DFT results

CaCu2O4 (space group I4_1/a, No. 88) (-1.5% (001) biaxial strain) was studied in BLYP+D3, where its calculated smallest direct gap equals 0.754 eV.
Within DFT (LDA), ZnSc2S2Se2 (space group Cmm2, No. 35) (keeping the ZnAl2S2Se2 lattice) is found to have a calculated smallest direct gap of 1.630 eV.
WMoSTe3 (space group P3m1) (-1.2% uniaxial strain along [1-100]) was studied in rVV10 (remark: doubtful: the gap is so narrow that the bands may be inverted), where its mean electron mass equals 0.85 electron masses.
TiTaNbN3 (space group Imm2, No. 44) (+3.6% (010) biaxial strain) was studied in DFT-r2SCAN, where its lattice constant a equals 3.170 Å, its lattice constant b equals 4.276 Å, its lattice constant c equals 9.674 Å, its density equals 9.211 g/cm³, its mean distance to the nearest neighbour equals 2.132 Å and its shortest distance from Ta to its first shell of neighbours equals 2.153 Å.